Simulation summary

We ran r2SCAN on Cu2ZnO4 [Fd-3m] and found that its heat of formation is -1.0 eV per atom.